Computed values

CoSi$_{2}$ in Fm$\bar{3}$m, cubic, off-center Hf on Co's site by LAK + defect scattering theory (remark: not checked against measurements; may not be converged with the cell's size) => residual resistivity in the dilute limit 20.9 μΩ cm per at.%
oxygen vacancy in amorphous In–Zn–O (In:Zn = 1:3), sample #1, 153 atoms by HSE06 + transition-state theory with r2SCAN prefactors (remark: a learned potential made the glass; not checked against measurements) => log10 of the defect's diffusivity in cm²/s (at 100 °C, Fermi level at the conduction band minimum, with trapping at charge 0) -13.2, log10 of the defect's diffusivity in cm²/s (at 200 °C, Fermi level at the conduction band minimum, with trapping at charge 0) -10.7, log10 of the defect's diffusivity in cm²/s (at 300 °C, Fermi level at the conduction band minimum, with trapping at charge 0) -9.1, log10 of the defect's diffusivity in cm²/s (at 400 °C, Fermi level at the conduction band minimum, with trapping at charge 0) -8.1
the reaction SiN(C(CH3)(NCH3))(CH3)* → Me-amd* + Si* on Si-terminated NiSi2(111), Me-amd: N,N'-dimethylacetamidinate by rev-vdW-DF2 (remark: not checked against measurements) => reaction energy (each species adsorbed separately) -0.32 eV
gaseous BMeCl, name: chloro(methyl)boron by B2GP-PLYP-D3(BJ)//ωB97X-D3(BJ) (remark: not checked against measurements) => vertical ionization energy 8.03 eV, vertical electron affinity 0.14 eV, adiabatic electron affinity 0.51 eV, anion vertical detachment energy 1.05 eV
free-standing Hf$_{0.5}$Zr$_{0.5}$O$_{2}$ slab (parent phase: polar orthorhombic Pca21, orientation: (111), cation layers: 4), 1 × (F⁻ adsorbate on the positive side, substitutional F at an O site on the negative side) per 45 Å² cell, Hf and Zr occupying alternate planes, polar along c by r2SCAN+rVV10 (remark: not checked against measurements) => mean bond length in cation layer 1 (counted from the polarization's positive face) 2.123 Å, mean bond length in cation layer 2 (counted from the polarization's positive face) 2.138 Å, mean bond length in cation layer 3 (counted from the polarization's positive face) 2.139 Å, mean bond length in cation layer 4 (counted from the polarization's positive face) 2.115 Å
β-Si3N4(0001) with 6.0 NH2 and 6.0 NH per nm², reaction Hf-N-H* + SiH2I2 → Hf-N-SiH2I* + HI (next cycle's ligand exchange; following N-H* + HfCl4 → N-HfCl3* + HCl and then N-HfCl3* + NH3 → N-HfCl2(NH2)* + HCl and then N-HfCl2(NH2)* + NH3 → N-HfCl(NH2)2* + HCl and then N-HfCl(NH2)2* + NH3 → N-Hf(NH2)3* + HCl; the grafted Hf is bonded to one N and two NH2 of the surface), 1.50 nm² cell by ωB97M-V//r2SCAN+rVV10 (remark: not checked against measurements) => adsorption energy before reaction (negative if bound) -2.01 eV, reaction energy (from the separated reactants to the separated products) -0.50 eV, reaction energy (from the separated reactants to the adsorbed products, before desorption) -2.45 eV, desorption energy of the gaseous product 1.95 eV
amorphous InGaZnO4, O atom (neighbours Ga at 1.85 Å (which has 4 O), Ga at 1.89 Å (4 O), Zn at 1.93 Å (4 O)), defect-free, quenched sample 5, 1 eV broadening, energy scale calibrated to ZnO's measured peak by r2SCAN with a full core hole (remark: such values missed their lab check; a learned potential made the glass) => onset of the O K-edge absorption (where the cross-section reaches 0.25 Mb) 532.69 eV, centroid of the O K-edge absorption (over 528 to 548 eV) 538.38 eV, peak energy of the O K-edge absorption (the only peak) 535.5 eV
Ge in place of one N atom 2.4 Å below the N-terminated ε-TaN(10-11) surface by BEEF-vdW on rescaled rev-vdW-DF2 geometries (remark: the same calculation in rev-vdW-DF2 missed its lab check on pure metals) => substitution energy (Ge taken from solid Ge, N returned to gaseous NH3 minus 3/2 H2) 5.79 eV, segregation energy (from the like site 4.8 Å deep, negative if this site is favored) -0.40 eV